Computed values

| Crystal | Symmetry | System | Functional | Remark | Result |
|---|---|---|---|---|---|
| gaseous GaH3 | - | name: gallium trihydride | binary-encounter-Bethe (BEB) theory on G0W0 levels//ωB97X-D3(BJ) | not checked against measurements | total electron-impact ionization cross section at 100 eV 4.41 Å²; total electron-impact ionization cross section at 200 eV 3.59 Å²; total electron-impact ionization cross section at 500 eV 2.29 Å²; total electron-impact ionization cross section at 1000 eV 1.48 Å² |
| MgO | Fm-3m | Li–vacancy complex (Li_Mg–V_O), 0 charge state, total spin 1/2, approximate point group C_4v | r2SCAN on HSE06 geometries | - | net spin on all the Li atoms 0.07 electrons; net spin on all the Mg atoms 0.68 electrons; net spin on all the O atoms 0.25 electrons |
| amorphous In-Zn oxide (In:Zn = 1:3) | - | O atom (neighbours Zn at 1.91 Å (which has 4 O), Zn at 1.93 Å (4 O), In at 2.15 Å (4 O); 3.33 Å from the defect) at an O vacancy holding one H (charge -1; as H on metal; the missing O was bonded to 3 In and 1 Zn; nearest metals In at 1.6 Å, In at 2.0 Å, Zn at 2.3 Å, In at 2.7 Å and In at 3.6 Å) | DFT (r2SCAN) | not checked against measurements; a learned potential made the glass; it may ionize in a larger cell; metals trap two of the electrons, and in HSE06 such forms are almost never as stable as charge +1; without the cell's charged background, about 0.2 eV higher per unit of positive charge; with the core hole its sign may differ | initial-state O 1s binding-energy shift (relative to its element's mean in the defect-free film) -1.15 eV; initial-state O 1s binding-energy shift (relative to the same atom without the defect) -0.86 eV |
| β-ZrF4(100) with one added ZrF4 unit | - | reaction ZrI4* → ZrI4(g) at the added Zr atom (originally bonded to 6 F), A = 1.54 nm² per surface cell | RPBE//r2SCAN+rVV10 | not checked against measurements | desorption energy of the etch product -1.02 eV |
| rutile GeO2 | P42/mnm | Ir on Ge's site, net spin 2 μB at charge +1 and 1 μB at charge 0 | DFT (r2SCAN) | this method missed its lab check | transition level above valence band (+1/0) 0.85 eV; transition level below conduction band (+1/0) 1.66 eV |
| monoclinic HfO2 | P2_1/c | Al–vacancy complex (Al_Hf–V_O), oxygen site having 3 hafnium neighbours, mean distance 2.08 Å, excess of spin-up over spin-down worth 1 μB at charge +2 and 0 μB at charge +1, charge +1 relaxed to a metastable form | HSE06 + one-dimensional multiphonon theory | the host also self-traps holes; such values missed their lab check badly, and real capture can be far faster | direct multiphonon capture cross-section at 300 K (hole capture at charge +1) 6e-19 cm²; direct multiphonon capture cross-section at 150 K (hole capture at charge +1) 6e-21 cm²; direct multiphonon capture cross-section at 450 K (hole capture at charge +1) 4.8e-18 cm²; direct multiphonon capture coefficient at 300 K (hole capture at charge +1) 3.9e-12 cm³/s; activation energy of the capture cross-section near 300 K (hole capture at charge +1) 0.15 eV |
| TiAl3 | I4/mmm | P trapped at a vacancy of Al, the lowest of the inequivalent Al sites, P next to 4 Ti and 8 Al | r2SCAN+rVV10 on rescaled r2SCAN geometries | not checked against measurements | binding energy of interstitial P to the vacancy (positive if they attract, without zero-point energy) 4.55 eV; binding energy of interstitial P to the vacancy (positive if they attract, with zero-point energy from r2SCAN) 4.56 eV |
| gas-phase dissociation Pd(OH)(Me-amd) → Pd(Me-amd) + OH | - | Me-amd: N,N'-dimethylacetamidinato | B2GP-PLYP-D3(BJ)//ωB97X-D3(BJ) | not checked against measurements | bond dissociation energy at 0 K 3.05 eV |
| hydroxylated monoclinic ZrO2(-111) surface bearing 2.3 terminal OH, 2.3 bridging OH and 2.3 H2O per nm² | - | reaction O-H* + AlCl3 → O-AlCl2* + HCl (first ligand exchange), lateral cell size 1.33 nm² | HSE06-D3(BJ)//r2SCAN+rVV10 | not checked against measurements | reaction energy (from the separated reactants to the separated products, at the best site found) -2.31 eV |
| reaction Ti(CH3)2Cp2* → Ti(cyclo[CCHCHCHCH])(CH3)2(Cp)* + H* on Si-terminated C54-TiSi2(111) precovered with 8.8 Si per nm² | - | lateral cell area: 1.82 nm² | optB88-vdW//rev-vdW-DF2 | the same calculation in rev-vdW-DF2 missed its lab check on clean surfaces' barriers; the search may have missed a lower arrangement of the layer; the clean surface was searched harder than the layer | energy of the transition state less that on the clean surface, both relative to the gas -0.25 eV |
| amorphous In-Ga-Zn oxide (In:Ga:Zn = 3:2:1) | - | In atom (bonded to 6 O; 2.97 Å from the defect) at interstitial H (charge -1; as a hydroxyl; nearest metals Zn at 2.4 Å, Ga at 2.4 Å, Ga at 2.5 Å, Ga at 2.7 Å and In at 2.9 Å) | DFT (r2SCAN) | not checked against measurements; a learned potential made the glass; metals trap two of the electrons, and in HSE06 such forms are almost never as stable as charge +1; includes a lasting rearrangement of the glass; without the cell's charged background, about 0.2 eV higher per unit of positive charge; with the core hole its sign may differ | initial-state In 1s binding-energy shift (relative to its element's mean in the defect-free film) -0.18 eV; initial-state In 1s binding-energy shift (relative to the same atom without the defect) 0.04 eV |
| amorphous In-Ga-Zn-O (In:Ga:Zn = 3:1:1) | - | In atom (bonded to 6 O; 3.87 Å from the defect) at an O vacancy (charge +2; the missing O was bonded to 2 In and 2 Zn; nearest metals Zn at 2.2 Å, In at 2.5 Å, Zn at 2.6 Å, In at 2.7 Å and Zn at 3.6 Å) | DFT (r2SCAN) | such values missed their lab check, which had only other elements; a learned potential made the glass | quadrupole coupling C_Q of ¹¹⁵In 139 MHz; field-gradient asymmetry η 0.47 |
| interstitial H in amorphous In-Si-O with an In/Si atomic ratio of 14/1 | - | number of atoms: 152, sample index: 3, Fermi level: CBM, reference: ½H2 | hybrid DFT (HSE06) | a learned potential made the glass; not checked against measurements | formation energy at the most stable site (charge +1) -1.59 eV; formation energy at the most stable site (charge -1, counting only the hydride at -1) 0.63 eV |
| Si | Fd-3m | Ti_Si at a 60-degree perfect dislocation, Burgers vector 1/2⟨110⟩, line along ⟨110⟩, glide plane (111), core structure: glide set, with a 5/7 ring and its core atoms paired along the line, one defect per 15.4 Å of line | DFT (r2SCAN) | - | distance from Ti to its nearest atom (in the bulk, charge 0) 2.50 Å; Löwdin charge of Ti (in the bulk, charge 0) 0.92 e; relaxation volume (in the bulk, charge 0) 9.2 Å³ |
| 2H-MoTe2 | P6_3/mmc | La on the Mo site (La_Mo) | r2SCAN+rVV10 with HSE06 band edges | this method missed its lab check | highest stable charge 0.00 e |
| reaction NH3* → NH2* + H* on Ru(10-15) precovered with 2.2 TMM per nm² | - | 1.35 nm² cell, tmm: trimethylenemethane | r2SCAN+rVV10//rev-vdW-DF2 | the same calculation in rev-vdW-DF2 missed its lab check on clean surfaces' barriers; the layer rearranges into a lower form than its reference; the layer has a lower arrangement that the search missed; counts from the reactant's rearranged layer; the top may be too high, as its layer is in a higher form than the reactant's; the search may have missed a lower arrangement of the layer | activation barrier from the adsorbed reactant 0.96 eV |
| the transition state of the gas-phase reaction MoO2Br2 + Si(NH2)(OSiH3)3 → MoO(OSi(OSiH3)3)(NH2)Br2 | - | singlet path; second reactant: a molecular model of an amino group on oxide; surface modeled: silicon oxynitride | ωB97X-D3(BJ) | another of the model's groups binds in the highest saddle, which may lie too low | Si-N distance (breaking bond) 1.88 Å; Si-N Mayer bond order (breaking bond) 0.91; Mo-N distance (forming bond) 2.17 Å; Mo-N Mayer bond order (forming bond) 0.69; Si-O distance (forming bond) 1.87 Å; Si-O Mayer bond order (forming bond) 0.67 |
| GaN(10-10) (clean surface) | - | surface Ga atom (bonded to 3 N, and to O of the adsorbate; level with the adsorbate-free surface's top heavy atom) beside intact adsorbed O2, coverage 1.01 × 10¹⁴ cm⁻² | PBEsol ΔSCF on r2SCAN+rVV10 geometries | its lab check passed, but had no case like this; its calibration, in a metal, may not carry over | core-level Ga 2p3/2 binding energy (from the vacuum level of the adsorbate-free surface, calibrated to one measured line) 1121.94 eV |
| Ti2N | P4_2/mnm | Sb on the Ti site (Sb_Ti) | DFT (r2SCAN) | - | magnetic moment of Sb 0 μB; relaxation volume 7.2 Å³; shortest Sb-N distance 2.22 Å |
| trigonal Te | - | substitutional F atom (F_Te) | hybrid DFT (HSE06) | an unsure finite-size correction; spin-orbit coupling matters here, and is left out; a charge may not be stable; this method missed its lab check | transition level below conduction band (+1/0) 0.38 eV; transition level below conduction band (0/-1) 0.35 eV |
| EtSH adsorbed on AlN(10-10), with one NH2 on each top Al and one H on each top N | - | undissociated, 1.08 molecules/nm² | ωB97M-V//r2SCAN+rVV10 | not checked against measurements | adsorption energy (negative if bound) -0.44 eV |
| bare Ge(001)-2×1 surface | - | reaction SiHCl3(g) → SiCl3* + H* (dissociative adsorption; SiCl3 goes to the Sn atom and H to the Ge atom) at neighbouring atoms of two dimers in one row (bare Ge and bare Sn), lateral cell area of 2.56 nm² | r2SCAN+rVV10 | - | zero-point correction to the activation barrier (from the adsorbed state) -0.08 eV; zero-point correction to the transition-state energy (relative to the separated reactants) -0.07 eV; zero-point correction to the adsorption energy before reaction 0.01 eV; zero-point correction to the reaction energy (from the separated reactants to the product) -0.01 eV |
| Hf(HCl)CpNCl adsorbed on Hf/N-terminated HfN(100) | - | - | rev-vdW-DF2 | some starts fell apart, so it may be short-lived | net Bader charge on the adsorbate -2.22 e; work function change on adsorption (one adsorbate per 1.03 nm²) 0.22 eV; highest harmonic wavenumber of the adsorbate 2974 cm-1 |
| diamond(111):H, one H on each outermost C | - | etch step (*C)2CH2 + H(g) → (*C)CH3 + *C• (H• breaking the C-C back bond; once the site has reacted with 1 H2), A = 0.88 nm² per surface cell | RPBE//r2SCAN+rVV10 | not checked against measurements | adsorption energy before reaction (negative if bound) 0.06 eV |